## PbAlOsO₆ [P312]
DFT (r2SCAN) results
m_e* (DOS): 4.5 m_0
N_C (300 K): 2.4e+20 per cm³
separation between the lowest conduction band and the next one of the same spin: 0.38 eV
effective mass of holes: 2.1 m_0
hole density-of-states effective mass: 3.5 m_0
VB effective density of states at 300 K: 1.6e+20 per cm³

## CaMgAuAl [Amm2]
DFT (r2SCAN) results
average atomic basin volume of calcium from Bader analysis: 15.0 Å^3
average atomic basin volume of magnesium from Bader analysis: 9.3 Å^3
average atomic basin volume of gold from Bader analysis: 41.9 Å^3
average atomic basin volume of aluminum from Bader analysis: 21.3 Å^3

## CsRb2At3 [P-3m1]
r2SCAN+rVV10 results
Cs 5p orbital occupancy per atom: 6.0
VBM-referenced center of mass of the occupied Cs 5p partial DOS: -7.27 eV
Rb 4p orbital occupancy per atom: 6.0
VBM-referenced center of mass of the occupied Rb 4p partial DOS: -9.80 eV
At 6p orbital occupancy per atom: 5.7
VBM-referenced center of mass of the occupied At 6p partial DOS: -0.46 eV

## CuGaTe₄Cl₄ [P2₁/c]
r2SCAN+rVV10 shifted to the HSE06 gap results
n(589 nm) at 7° from the a axis: 2.56
refractive index n for 589 nm light polarised almost normal to the a–b plane: 2.95
n_b(589 nm): 3.89

## ordered Mg₀.₈Zn₀.₂In [P1̄]
DFT (r2SCAN) results
stiffness matrix element C11: 68.7 GPa
stiffness matrix element C12: 40.0 GPa
stiffness matrix element C13: 37.3 GPa
stiffness matrix element C22: 71.5 GPa
stiffness matrix element C23: 36.8 GPa
stiffness matrix element C33: 70.1 GPa

## Na₂AuGa₃ [Cm]
hybrid DFT (HSE06) results
calculated E_gap: 0.00 eV

## Ba₂RhZrO₆ [Fm3̄m]
DFT (r2SCAN) results
net spin moment: 0.10 μ_B/atom

## stannous monofluorophosphate [P2₁/c]
r2SCAN+rVV10 results
avg. Bader charge (Sn): 1.54 e
avg. Bader charge (P): 3.90 e
avg. Bader charge (O): -1.53 e
avg. Bader charge (F): -0.85 e

## Cs₂CaPuI₆ [Fm3̄m]
r2SCAN+U results
distance between the nearest calcium and iodine atoms: 3.09 Å
distance between the nearest plutonium and iodine atoms: 3.19 Å
distance between the nearest cesium and iodine atoms: 4.44 Å

## Ta₂NbTe₂Se₄ [P3m1]
r2SCAN+rVV10 results
Ta 5d orbital occupancy per atom: 3.8
Nb 4d orbital occupancy per atom: 4.3
centre of gravity of the occupied Nb 4d states with respect to the Fermi energy: -2.19 eV
Te 5s orbital occupancy per atom: 1.8
centre of gravity of the occupied Te 5s states with respect to the Fermi energy: -11.02 eV
Te 5p orbital occupancy per atom: 4.1

## CsLuAgTe₃ [Cmcm]
r2SCAN+rVV10 results
400–700 nm absorption cross section per volume of a sphere in water in the small-particle limit: 3.2 μm²/μm³
700–1350 nm absorption cross section per volume of a sphere in water in the small-particle limit: 16 μm²/μm³

## VRh2Pt8 [C2/m]
DFT (r2SCAN) results
average atomic basin volume of vanadium from Bader analysis: 8.8 Å^3
average atomic basin volume of rhodium from Bader analysis: 13.7 Å^3
average atomic basin volume of platinum from Bader analysis: 15.9 Å^3

## Ba3Te2Se [P-3m1]
r2SCAN+rVV10 results
Se 4p orbital occupancy per atom: 5.5
VBM-referenced center of mass of the occupied Se 4p partial DOS: -1.28 eV

## Sr2Rh2Ga [Immm]
DFT (r2SCAN) results
average atomic basin volume of strontium from Bader analysis: 19.6 Å^3
average atomic basin volume of rhodium from Bader analysis: 27.5 Å^3
average atomic basin volume of gallium from Bader analysis: 20.3 Å^3

## Mn₂TaSi [Fm3̄m]
DFT (r2SCAN) results
stiffness matrix element C11: 401 GPa
stiffness matrix element C12: 187 GPa
stiffness matrix element C44: 146 GPa

## Ba2AmSnO6 [Fm-3m]
DFT (r2SCAN) results
distance between the nearest tin and oxygen atoms: 2.07 Å
distance between the nearest americium and oxygen atoms: 2.20 Å
distance between the nearest barium and oxygen atoms: 3.02 Å